Sr2TiSnO6 (I4/m, no. 87) was studied in DFT (LDA), where its lattice constant a equals 5.531 Å, its lattice constant c equals 7.967 Å, its density equals 5.966 g/cm³, its mean distance to the nearest neighbour equals 2.072 Å and its shortest distance between two atoms equals 1.936 Å.